Hf2SeS3 (space group Cm) was studied in PBE+D3(BJ), where its formation enthalpy equals -1.61 eV/atom.